At the PBEsol ΔSCF on HSE06 geometries level, a Si atom (bonded to 1 H at 1.53 Å, 1 O at 1.75 Å and 3 Si at 2.34 to 2.53 Å; bonded to the added H; 2.3 Å into the Si from the interface) at a regular Si-Si bond with added H (charge -1; 1.6 Å into the Si from the interface) in a stack of SiO2/Si(001) (model 2) (remark: atoms' shifts narrowly missed their lab check; one small model of the interface; the frozen core made Si's shifts 12% too large in test molecules) shows a ΔEB(Si 2p) relative to the same atom in the defect-free system of -0.88 eV, an initial-state Si 2p binding energy shift relative to the same atom in the defect-free structure of -0.92 eV and a final-state term of ΔEB(Si 2p) relative to the same atom in the defect-free model of 0.04 eV.